Relaxed structures from a DFT study of S on Te's site at the Te core of the 30° Shockley partial in ZnTe (F-43m)

They can include metastable forms and reference structures, such as a clean host or a free molecule. Learned potentials proposed many of the starting structures, and made any amorphous part.

The defect in the dipole's cell (STe287Zn288), relaxed in r2SCAN:
576
Lattice="23.1802 -21.2111 1.0321 21.8721 21.2111 -1.1864 0 0 17.2967" pbc="T T T"
Te 11.877 10.108 -0.566
Zn 14.383 10.982 -0.451
Zn 29.39 11.087 -0.522
Te 29.393 13.711 -0.483
Te 16.919 6.579 -0.39
Zn 26.924 7.536 -0.408
Te 19.408 10.124 -0.381
Te 26.909 10.171 -0.428
Zn 21.905 11.019 -0.375
Te 14.414 13.654 -0.444
Te 21.926 13.667 -0.351
Zn 16.927 14.529 -0.366
Zn 24.426 14.57 -0.379
Zn 24.511 3.982 -0.263
Te 24.451 6.624 -0.347
Zn 19.414 7.469 -0.349
Te 24.472 17.213 -0.306
Zn 19.507 18.088 -0.264
Te 27.243 -0.452 -0.05
Zn 22.227 0.437 -0.065
Zn 29.671 0.509 -0.069
Te 19.766 -0.456 -0.042
Te 24.943 -3.977 0.125
Zn 19.901 -3.097 0.115
Zn 14.704 0.352 0.054
Te 17.432 -3.985 0.181
Zn 27.433 -3.105 0.154
Te 32.583 -3.915 0.28
Te 15.016 -7.525 0.354
Zn 32.566 -6.613 0.375
Zn 12.49 -3.091 0.403
Zn 10.01 -6.594 0.621
Te 10 -3.976 0.721
Te 40.166 -4.021 0.743
Zn 35.123 -3.14 0.65
Zn 5.103 -3.087 0.822
Te 42.824 -0.463 0.901
Te 35.363 -0.448 0.945
Te 5.24 -0.444 0.98
Zn 40.365 0.451 0.956
Zn 2.781 0.456 1.057
Te 40.554 3.095 1.177
Zn 10.327 0.242 1.328
Zn 5.53 3.948 1.296
Zn 35.69 4.107 1.331
Te 35.675 6.716 1.406
Zn 33.171 0.737 1.542
Te 10.573 2.95 1.482
Zn 8.101 7.468 1.48
Te 33.181 3.295 1.598
Zn 30.651 7.595 1.611
Te 30.649 10.212 1.623
Zn 13.117 3.81 1.71
Te 13.119 6.513 1.666
Te 28.191 6.655 1.748
Te 15.637 10.094 1.72
Zn 25.658 11.061 1.742
Zn 28.177 14.628 1.695
Zn 28.223 4.025 1.823
Te 20.695 6.605 1.821
Zn 15.62 7.419 1.756
Zn 23.181 7.503 1.812
Te 23.168 10.149 1.785
Zn 18.139 10.985 1.776
Te 18.171 13.647 1.796
Te 25.679 13.702 1.77
Zn 20.676 14.541 1.815
Te 18.275 3.062 1.877
Te 25.781 3.089 1.908
Zn 20.754 3.955 1.904
Te 20.732 17.193 1.888
Zn 23.242 18.099 1.868
Te 23.505 -0.453 2.113
Te 30.972 -0.437 2.121
Zn 18.481 0.417 2.104
Zn 25.964 0.45 2.09
Te 16.035 -0.476 2.199
Te 26.162 -18.106 2.282
Zn 21.191 -17.211 2.308
Te 21.177 -3.979 2.286
Te 28.736 -3.969 2.343
Zn 16.161 -3.11 2.344
Zn 23.657 -3.098 2.271
Te 21.253 -14.567 2.389
Te 28.758 -14.596 2.409
Zn 23.762 -13.682 2.372
Te 23.778 -11.031 2.397
Zn 26.284 -10.16 2.417
Zn 18.786 -10.138 2.435
Te 18.754 -7.503 2.418
Te 26.273 -7.501 2.384
Zn 21.241 -6.622 2.367
Zn 28.777 -6.64 2.436
Zn 31.243 -3.118 2.391
Zn 16.31 -13.646 2.477
Te 31.299 -11.067 2.504
Te 16.292 -11.022 2.516
Zn 13.772 -6.658 2.533
Te 13.727 -4.056 2.522
Zn 33.808 -10.2 2.61
Te 33.823 -7.513 2.56
Zn 11.277 -10.133 2.683
Te 11.272 -7.517 2.733
Zn 36.343 -6.677 2.744
Te 36.395 -4 2.815
Zn 38.933 -3.132 2.909
Zn 8.818 -2.872 2.893
Te 6.347 -3.946 2.961
S 8.869 -0.503 3.056
Te 39.095 -0.466 3.103
Zn 6.689 0.349 3.104
Zn 36.667 0.508 3.132
Zn 44.078 0.452 3.076
Te 1.482 -0.457 3.174
Te 6.806 3.028 3.434
Zn 39.357 4.016 3.354
Te 36.848 3.13 3.466
Zn 9.346 3.911 3.62
Zn 34.425 7.593 3.592
Te 9.35 6.58 3.654
Zn 31.884 4.138 3.78
Te 31.922 6.741 3.758
Zn 11.871 7.423 3.808
Te 11.879 10.109 3.758
Zn 29.387 11.082 3.798
Te 29.387 13.704 3.84
Te 14.473 3.01 3.925
Te 16.916 6.575 3.933
Zn 26.922 7.533 3.913
Te 19.405 10.121 3.942
Te 26.906 10.167 3.895
Zn 14.385 10.982 3.872
Zn 21.902 11.016 3.948
Te 14.415 13.654 3.88
Zn 24.422 14.567 3.94
Te 29.488 3.128 3.992
Zn 16.959 3.915 4.012
Te 24.449 6.621 3.975
Zn 19.41 7.466 3.973
Te 21.922 13.664 3.971
Zn 16.928 14.528 3.958
Te 24.463 17.208 4.013
Te 12.301 -0.612 4.085
Te 22.043 3.078 4.081
Zn 24.509 3.98 4.059
Zn 19.508 18.088 4.061
Te 19.771 -0.458 4.278
Te 27.241 -0.451 4.274
Zn 14.668 0.37 4.341
Zn 22.231 0.437 4.259
Zn 29.67 0.509 4.256
Te 24.941 -3.976 4.449
Zn 19.904 -3.099 4.441
Te 22.408 -18.111 4.46
Zn 24.931 -17.218 4.45
Te 24.999 -14.566 4.529
Te 22.504 -7.501 4.534
Zn 24.999 -6.629 4.535
Te 17.437 -3.991 4.51
Zn 27.432 -3.104 4.478
Te 17.522 -14.56 4.626
Zn 20.024 -13.672 4.56
Zn 27.522 -13.703 4.568
Te 20.027 -11.03 4.591
Te 27.54 -11.04 4.584
Zn 22.526 -10.149 4.559
Te 30.059 -7.504 4.614
Zn 17.494 -6.622 4.585
Te 32.583 -3.918 4.604
Zn 30.056 -10.184 4.662
Zn 15.041 -10.149 4.694
Te 15.018 -7.531 4.693
Zn 32.565 -6.616 4.699
Zn 12.472 -3.105 4.705
Te 12.535 -11.002 4.828
Zn 10.005 -6.607 4.895
Te 9.988 -3.992 4.97
Zn 35.122 -3.142 4.974
Te 40.167 -4.022 5.067
Zn 5.094 -3.091 5.138
Te 5.231 -0.451 5.207
Te 42.825 -0.464 5.228
Zn 10.101 0.206 5.183
Te 35.362 -0.449 5.27
Zn 2.778 0.454 5.317
Zn 40.366 0.45 5.283
Te 40.553 3.094 5.501
Zn 5.553 3.93 5.597
Zn 35.69 4.107 5.656
Te 35.674 6.716 5.731
Te 10.586 2.919 5.75
Zn 8.118 7.432 5.83
Zn 33.171 0.737 5.866
Te 33.18 3.295 5.922
Zn 30.651 7.599 5.935
Te 30.648 10.216 5.946
Zn 13.111 3.804 6.032
Te 13.122 6.511 5.991
Te 15.638 10.095 6.043
Zn 28.143 14.581 6.021
Zn 28.222 4.027 6.147
Te 20.693 6.602 6.143
Te 28.191 6.657 6.071
Zn 15.62 7.42 6.081
Zn 23.178 7.495 6.135
Te 23.159 10.138 6.108
Zn 18.14 10.987 6.1
Zn 25.647 11.039 6.066
Te 18.173 13.648 6.12
Te 25.652 13.674 6.094
Zn 20.679 14.544 6.139
Te 18.276 3.063 6.2
Te 25.78 3.09 6.231
Zn 20.754 3.953 6.226
Te 20.737 17.196 6.212
Zn 23.248 18.107 6.191
Te 23.504 -0.452 6.438
Te 30.971 -0.437 6.445
Zn 18.475 0.419 6.412
Zn 25.964 0.452 6.416
Te 16.025 -0.472 6.484
Te 26.174 -18.111 6.598
Zn 21.189 -17.212 6.632
Te 21.178 -3.978 6.613
Zn 23.658 -3.097 6.596
Te 21.251 -14.567 6.712
Te 28.766 -14.61 6.721
Zn 23.759 -13.682 6.693
Te 23.776 -11.03 6.72
Zn 26.282 -10.159 6.737
Te 18.754 -7.502 6.746
Te 26.272 -7.5 6.706
Zn 21.241 -6.621 6.694
Te 28.736 -3.968 6.665
Zn 16.154 -3.104 6.659
Zn 31.243 -3.118 6.715
Zn 16.31 -13.646 6.804
Te 31.304 -11.09 6.837
Te 16.292 -11.023 6.845
Zn 18.785 -10.137 6.761
Zn 28.776 -6.637 6.756
Te 13.71 -4.033 6.841
Zn 33.806 -10.203 6.934
Te 33.823 -7.516 6.884
Zn 13.755 -6.641 6.857
Zn 11.272 -10.111 7.004
Te 11.252 -7.491 7.047
Zn 36.342 -6.678 7.068
Te 36.395 -4.001 7.138
Zn 8.767 -3.061 7.151
Zn 38.932 -3.132 7.233
Te 6.287 -4.01 7.282
Te 8.894 -0.491 7.357
Te 39.093 -0.467 7.428
Zn 6.489 0.388 7.388
Zn 44.103 0.447 7.394
Te 1.518 -0.449 7.482
Zn 36.666 0.509 7.456
Zn 39.357 4.015 7.679
Te 6.769 3.047 7.774
Te 36.848 3.131 7.79
Zn 9.369 3.753 7.934
Zn 34.424 7.598 7.914
Te 9.365 6.488 7.993
Zn 31.884 4.139 8.104
Te 31.922 6.742 8.082
Zn 11.858 7.416 8.126
Te 11.876 10.104 8.08
Zn 29.388 11.08 8.125
Zn 26.922 7.532 8.239
Te 26.906 10.165 8.22
Zn 14.383 10.981 8.193
Te 14.414 13.654 8.203
Te 29.391 13.701 8.164
Te 14.481 3.005 8.251
Te 29.488 3.129 8.315
Zn 16.956 3.919 8.332
Te 16.924 6.581 8.256
Te 24.449 6.621 8.3
Zn 19.417 7.469 8.297
Te 19.408 10.124 8.266
Zn 21.904 11.017 8.272
Te 21.921 13.666 8.297
Zn 16.928 14.529 8.281
Zn 24.42 14.568 8.267
Te 24.463 17.211 8.341
Te 22.042 3.078 8.405
Zn 24.509 3.98 8.383
Zn 19.51 18.089 8.384
Te 12.32 -0.55 8.491
Te 19.759 -0.454 8.597
Te 27.241 -0.451 8.599
Zn 22.223 0.437 8.58
Zn 29.671 0.51 8.58
Zn 14.718 0.336 8.655
Te 22.412 -18.113 8.78
Zn 24.934 -17.221 8.763
Te 24.999 -14.568 8.847
Te 17.429 -3.983 8.831
Te 24.942 -3.975 8.774
Zn 19.9 -3.095 8.764
Zn 27.433 -3.104 8.802
Zn 20.024 -13.672 8.884
Zn 27.519 -13.704 8.872
Te 20.028 -11.03 8.916
Te 27.54 -11.039 8.9
Zn 22.527 -10.149 8.883
Te 22.506 -7.501 8.858
Te 30.058 -7.497 8.934
Zn 17.489 -6.616 8.908
Zn 25.001 -6.628 8.859
Te 32.584 -3.916 8.928
Te 17.523 -14.562 8.951
Zn 30.053 -10.173 8.974
Zn 15.037 -10.14 9.018
Te 15.009 -7.518 9.015
Zn 32.566 -6.615 9.022
Zn 12.472 -3.069 9.021
Te 12.532 -10.994 9.146
Zn 10.011 -6.602 9.244
Te 9.991 -3.996 9.308
Zn 35.124 -3.141 9.298
Te 40.168 -4.02 9.39
Zn 5.096 -3.09 9.465
Te 42.834 -0.463 9.545
Te 5.212 -0.443 9.574
Te 35.364 -0.449 9.595
Zn 40.372 0.449 9.603
Zn 2.76 0.454 9.668
Te 40.555 3.093 9.823
Zn 5.52 3.975 9.909
Zn 35.69 4.111 9.98
Te 35.673 6.721 10.055
Zn 8.112 7.456 10.108
Zn 33.173 0.738 10.192
Te 10.686 2.967 10.189
Te 33.181 3.297 10.247
Te 13.15 6.568 10.315
Zn 30.651 7.597 10.261
Te 30.649 10.213 10.272
Zn 28.155 14.591 10.341
Zn 13.168 3.891 10.355
Te 28.191 6.655 10.396
Zn 15.649 7.45 10.403
Te 15.648 10.117 10.368
Te 23.163 10.144 10.433
Zn 18.15 10.999 10.424
Zn 25.652 11.047 10.389
Te 18.175 13.657 10.444
Te 25.661 13.685 10.418
Te 18.279 3.07 10.524
Zn 28.222 4.025 10.472
Te 20.697 6.606 10.469
Zn 23.182 7.499 10.46
Zn 20.681 14.548 10.464
Te 20.735 17.199 10.538
Zn 23.244 18.108 10.517
Zn 11.161 0.294 10.622
Te 25.779 3.089 10.556
Zn 20.758 3.957 10.551
Zn 18.495 0.427 10.749
Zn 25.961 0.451 10.739
Te 16.047 -0.47 10.825
Te 23.5 -0.451 10.76
Te 30.973 -0.436 10.769
Te 26.16 -18.106 10.923
Te 21.177 -3.977 10.934
Zn 23.657 -3.097 10.919
Zn 21.191 -17.212 10.952
Te 21.254 -14.568 11.034
Te 28.756 -14.576 11.041
Zn 23.763 -13.682 11.014
Te 23.779 -11.031 11.042
Te 26.274 -7.501 11.029
Zn 21.241 -6.62 11.016
Te 28.737 -3.968 10.989
Zn 16.167 -3.104 10.996
Zn 31.244 -3.117 11.039
Zn 16.309 -13.645 11.127
Te 31.303 -11.074 11.146
Zn 26.285 -10.16 11.057
Zn 18.785 -10.136 11.084
Te 18.753 -7.501 11.066
Zn 28.777 -6.638 11.08
Te 16.291 -11.02 11.166
Te 33.825 -7.512 11.207
Zn 13.755 -6.637 11.188
Te 13.713 -4.022 11.153
Zn 33.809 -10.199 11.255
Zn 11.276 -10.123 11.333
Te 11.261 -7.505 11.381
Zn 36.345 -6.675 11.392
Te 36.397 -3.999 11.462
Zn 8.806 -3.083 11.521
Te 6.307 -3.991 11.608
Zn 38.936 -3.131 11.557
Zn 6.45 0.49 11.738
Zn 44.087 0.45 11.724
Te 8.868 -0.461 11.784
Te 39.101 -0.465 11.752
Te 1.497 -0.448 11.822
Zn 36.672 0.509 11.779
Zn 39.36 4.014 12.001
Te 6.772 3.118 12.08
Te 36.85 3.131 12.112
Zn 9.361 3.925 12.25
Zn 34.424 7.598 12.241
Te 9.351 6.595 12.301
Zn 31.884 4.14 12.428
Te 31.922 6.743 12.407
Te 11.882 10.122 12.407
Zn 29.391 11.082 12.449
Zn 11.873 7.438 12.456
Te 26.909 10.168 12.544
Zn 14.389 10.99 12.521
Te 14.417 13.661 12.53
Te 29.394 13.705 12.489
Te 14.505 3.048 12.58
Te 29.488 3.129 12.64
Te 16.931 6.595 12.584
Te 24.451 6.623 12.625
Zn 19.424 7.477 12.624
Zn 26.924 7.534 12.563
Te 19.412 10.131 12.591
Zn 21.908 11.022 12.598
Te 21.925 13.67 12.621
Zn 16.931 14.533 12.608
Zn 24.424 14.573 12.591
Te 22.044 3.08 12.731
Zn 16.991 3.938 12.669
Zn 24.51 3.982 12.708
Te 24.468 17.216 12.665
Zn 19.512 18.091 12.711
Te 12.366 -0.496 12.946
Te 19.768 -0.454 12.931
Te 27.24 -0.45 12.922
Zn 22.229 0.439 12.909
Zn 29.67 0.51 12.903
Zn 14.8 0.424 12.985
Te 22.406 -18.111 13.106
Zn 24.924 -17.215 13.088
Te 24.942 -3.976 13.097
Zn 19.906 -3.096 13.088
Zn 27.432 -3.103 13.125
Te 24.998 -14.563 13.173
Zn 20.027 -13.673 13.207
Zn 27.516 -13.691 13.203
Te 20.03 -11.031 13.238
Te 27.539 -11.03 13.227
Zn 22.529 -10.15 13.206
Te 22.506 -7.502 13.181
Zn 17.494 -6.62 13.233
Zn 25.002 -6.63 13.182
Te 17.436 -3.987 13.158
Te 17.525 -14.562 13.272
Zn 30.057 -10.177 13.298
Zn 15.038 -10.141 13.341
Te 15.013 -7.52 13.337
Te 30.06 -7.499 13.258
Zn 32.567 -6.614 13.346
Te 32.584 -3.916 13.252
Zn 12.467 -3.103 13.317
Te 12.533 -10.994 13.479
Zn 10.022 -6.624 13.575
Zn 35.124 -3.141 13.622
Te 10.003 -4.008 13.662
Te 40.17 -4.017 13.717
Zn 5.1 -3.083 13.788
Te 42.836 -0.461 13.881
Te 5.204 -0.433 13.901
Te 35.364 -0.448 13.916
Zn 40.374 0.45 13.932
Zn 2.75 0.46 13.998
Zn 10.127 0.353 14.094
Te 40.555 3.094 14.149
Zn 5.512 3.985 14.239
Zn 35.691 4.106 14.302
Te 10.576 3.006 14.439
Te 35.676 6.715 14.377
Zn 33.172 0.737 14.512
Zn 8.105 7.468 14.459
Te 33.181 3.295 14.57
Te 13.125 6.525 14.641
Zn 30.652 7.6 14.586
Te 30.65 10.218 14.598
Zn 13.135 3.824 14.689
Te 28.191 6.658 14.721
Zn 15.627 7.429 14.73
Te 15.641 10.102 14.693
Zn 18.144 10.991 14.75
Zn 25.653 11.047 14.714
Te 25.661 13.684 14.742
Zn 28.154 14.592 14.666
Zn 28.223 4.028 14.796
Te 20.698 6.606 14.795
Zn 23.182 7.5 14.785
Te 23.164 10.144 14.758
Te 18.175 13.652 14.77
Zn 20.682 14.547 14.79
Zn 23.252 18.11 14.844
Te 18.284 3.067 14.858
Te 25.78 3.091 14.881
Zn 20.761 3.957 14.88
Te 20.74 17.199 14.863
Te 23.504 -0.452 15.087
Te 30.972 -0.437 15.092
Zn 18.486 0.421 15.077
Zn 25.964 0.452 15.064
Te 26.155 -18.101 15.245
Zn 23.659 -3.098 15.244
Te 16.034 -0.463 15.168
Zn 21.191 -17.212 15.281
Zn 23.763 -13.682 15.341
Zn 21.244 -6.621 15.34
Te 21.179 -3.978 15.259
Te 28.736 -3.968 15.313
Zn 16.158 -3.103 15.31
Te 21.254 -14.567 15.36
Te 28.753 -14.569 15.372
Zn 16.312 -13.647 15.449
Te 23.779 -11.031 15.368
Zn 26.285 -10.16 15.388
Zn 18.788 -10.138 15.407
Te 18.757 -7.503 15.391
Te 26.274 -7.501 15.355
Zn 28.777 -6.637 15.403
Zn 31.243 -3.118 15.362
Te 31.301 -11.065 15.48
Te 16.294 -11.024 15.487
Te 33.824 -7.509 15.534
Zn 13.759 -6.625 15.503
Te 13.706 -4.014 15.477
Zn 33.808 -10.195 15.584
Zn 11.276 -10.113 15.663
Te 11.262 -7.493 15.724
Zn 36.344 -6.674 15.718
Te 36.395 -3.998 15.787
Te 6.306 -3.992 15.931
Zn 8.803 -3.077 15.867
Zn 38.933 -3.131 15.882
Te 39.094 -0.466 16.075
Zn 6.432 0.44 16.089
Zn 44.104 0.449 16.057
Zn 36.666 0.509 16.103
Te 8.846 -0.472 16.209
Te 1.52 -0.446 16.166
Zn 39.358 4.015 16.327
Te 6.739 3.087 16.405
Te 36.849 3.13 16.438
Zn 9.315 3.863 16.593
Te 9.345 6.554 16.633
Zn 34.426 7.591 16.562
Te 31.923 6.74 16.73
Zn 31.884 4.138 16.751
Zn 11.861 7.421 16.78
Te 14.475 3.002 16.904
Te 29.488 3.128 16.964
Zn 16.956 3.919 16.988
Te 12.324 -0.585 17.149
Te 22.046 3.079 17.057
Te 22.411 -18.112 17.433
Zn 24.93 -17.217 17.42
Te 24.998 -14.565 17.501
Zn 20.026 -13.672 17.532
Zn 27.518 -13.701 17.542
Zn 22.528 -10.15 17.531
Te 22.506 -7.502 17.506
Zn 25.002 -6.63 17.508
Te 17.524 -14.561 17.597
Te 20.03 -11.031 17.563
Te 27.54 -11.037 17.557
Zn 30.051 -10.168 17.627
Te 30.057 -7.493 17.584
Zn 17.494 -6.618 17.555
Zn 15.042 -10.145 17.66
Te 12.538 -11.004 17.797
